Simulation summary

Crystal  Symmetry  Case  Theory  Remark  Result  expt.
CsMgSbBr6  P312  3 GPa  PET-OMat-S (machine-learned potential)  -  lowest optical phonon at the zone centre (negative if imaginary) -28.23 cm⁻¹  -
Zr2GeC  R3m  lattice fixed to that of Ti2GeC  DFT-HSE06  -  lowest optical phonon at the zone centre (negative if imaginary) 162.4 cm⁻¹  -
Pb3Sn2ZnTe6  C2/m  -  DFT-r2SCAN  -  lowest optical phonon at the zone centre (negative if imaginary) -75.01 cm⁻¹  -
TiWPtAl3  Amm2  -2% [010] uniaxial strain  DFT-r2SCAN  -  lowest optical phonon at the zone centre (negative if imaginary) 109.9 cm⁻¹  -
W2RhC  P63/mmc  -  MACE-MPA-0 (machine-learned potential)  -  lowest optical phonon at the zone centre (negative if imaginary) 56.11 cm⁻¹  -
CdZn3Se3Te  R3m  -  HISS  -  lowest optical phonon at the zone centre (negative if imaginary) 57.66 cm⁻¹  -
Ag2CO3  P21/m  10 GPa  DFT-HSE06  -  lowest optical phonon at the zone centre (negative if imaginary) 26.69 cm⁻¹  -
PbGe5  Imm2  -  SevenNet-0 (machine-learned potential)  -  lowest optical phonon at the zone centre (negative if imaginary) 35.90 cm⁻¹  -
Sc4Sb3S  Cmmm  lattice fixed to that of Sc4As3S  DFT-r2SCAN  -  lowest optical phonon at the zone centre (negative if imaginary) 85.56 cm⁻¹  -
RbCd2BO3Br2  R32  -  DFT (LDA)  -  lowest optical phonon at the zone centre (negative if imaginary) 21.42 cm⁻¹  -
NaLiTeO4  I-4  +1.6% [110] uniaxial strain  DFT-PBEsol  -  lowest optical phonon at the zone centre (negative if imaginary) 135.4 cm⁻¹  -
MnPd2Cu  Fm-3m  -  DFT-PBEsol  -  lowest optical phonon at the zone centre (negative if imaginary) 159.1 cm⁻¹  -
MgLaNi2Bi2  P-3m1  -  DFT-r2SCAN  -  lowest optical phonon at the zone centre (negative if imaginary) 54.30 cm⁻¹  -
InGaB3Sb5  Cm  -  MACE-MPA-0 (machine-learned potential)  -  lowest optical phonon at the zone centre (negative if imaginary) 46.79 cm⁻¹  -
HfPdZn2  F-43m  -  DFT-r2SCAN  -  lowest optical phonon at the zone centre (negative if imaginary) 124.9 cm⁻¹  -
BaCuZn2Ga  Imm2  -  DFT-PBEsol  -  lowest optical phonon at the zone centre (negative if imaginary) 26.58 cm⁻¹  -
baddeleyite-type TiO2  P21/c  -  r2SCAN+D3(BJ)  -  lowest optical phonon at the zone centre (negative if imaginary) 132.3 cm⁻¹; mean electronic relative permittivity 6.934; long-wavelength refractive index (mean over directions) 2.633  TiO2 (anatase, I41/amd): refractive index 2.6 (at 589 nm, single value); TiO2 (rutile, P42/mnm): electronic permittivity 7.37 (weighted mean over directions)
ZrRu3B  Pm-3m  -  HISS+SOC  -  lowest optical phonon at the zone centre (negative if imaginary) 172.4 cm⁻¹  -
Zr3MnO  Pm-3m  under uniaxial strain of -3% in the [110] direction, other dimensions fixed  DFT-PBEsol  -  lowest optical phonon at the zone centre (negative if imaginary) 132.0 cm⁻¹  -
Ag2Ga2S3Te  C2  (001) biaxial strain, ε = +1.5%  DFT-PBEsol  -  lowest optical phonon at the zone centre (negative if imaginary) 29.39 cm⁻¹  -
ZnFeSb  P4/nmm  -  DFT-PBEsol  -  lowest optical phonon at the zone centre (negative if imaginary) 109.1 cm⁻¹  -
In3AlAs2Sb2  P3m1  at 2 GPa  MACE-MPA-0+D3(BJ) (machine-learned potential)  -  lowest optical phonon at the zone centre (negative if imaginary) 21.25 cm⁻¹  -
CdZn2Se3  P3m1  -  DFT-HSE06  -  lowest optical phonon at the zone centre (negative if imaginary) 39.33 cm⁻¹  -
Al2AsBi  I-42d  -  DFT-PBEsol  -  lowest optical phonon at the zone centre (negative if imaginary) 52.48 cm⁻¹  -
HfSn4S3Se7  P3m1  -  PET-OMat-S+D3(BJ) (machine-learned potential)  -  lowest optical phonon at the zone centre (negative if imaginary) 13.25 cm⁻¹  -
InAlP2  P3m1  (0001) biaxial strain, ε = +1.5%  DFT-PBEsol  -  lowest optical phonon at the zone centre (negative if imaginary) 72.88 cm⁻¹; mean lattice thermal conductivity at 300 K 35.65 W/(m K); lattice thermal conductivity across the c axis at 300 K 40.55 W/(m K); lattice thermal conductivity along the c axis at 300 K 25.83 W/(m K); mean lattice thermal conductivity at 300 K with a single isotope of each element 35.76 W/(m K)  -
fluorite-type NiSi2  -  +3% [110] uniaxial strain  GFN1-xTB (tight binding)  -  lowest optical phonon at the zone centre (negative if imaginary) 136.3 cm⁻¹  -
RbNaMgO2  C2/c  15 GPa  DFT-r2SCAN  -  lowest optical phonon at the zone centre (negative if imaginary) 78.41 cm⁻¹; mean electronic relative permittivity 2.881; long-wavelength refractive index (mean over directions) 1.697  -
Pt4NiAu  P4/mmm  -  DFT-r2SCAN  doubtful  lowest optical phonon at the zone centre (negative if imaginary) 52.99 cm⁻¹  -
SnSe2O6  P21/c  biaxially strained by +2.4% in the (100) plane, cell otherwise fixed  SevenNet-l3i5 (machine-learned potential)  -  lowest optical phonon at the zone centre (negative if imaginary) 31.58 cm⁻¹  -
Nb3MoRu2  P4/mmm  -  DFT-HSE06  -  lowest optical phonon at the zone centre (negative if imaginary) 97.58 cm⁻¹  -
Zr3N2  R-3m  1.5 GPa  DFT-r2SCAN  -  lowest optical phonon at the zone centre (negative if imaginary) 101.2 cm⁻¹  -